{"compound": "bare m-HfO₂(001) surface", "system": "surface O atom (bonded to 2 Hf, and to C of the adsorbate; 0.1 Å above the adsorbate-free surface's top heavy atom; O-Hf 2.41 to 2.43 Å, O-adsorbate C 1.24 Å) beside reacted hexafluorobutadiene (split into C4F4 (on Hf and O) and 2 × F (on Hf)), adsorbate coverage of 0.95 per nm²", "method": "r²SCAN ΔSCF on r²SCAN+rVV10 geometries", "remark": "its lab check passed, but had no case like this; the surface is metastable, as it has a lower form; other products may be lower; less sure, as electrons probably drifted into a level that the hole pulls down", "core-level O 1s binding energy (from the vacuum level of the adsorbate-free surface, calibrated to one measured line) [eV]": 539.29, "core-level O 1s binding-energy shift (relative to the substrate's own line) [eV]": 3.24, "final-state (screening) part of the O 1s shift (relative to the substrate's own line) [eV]": 0.73}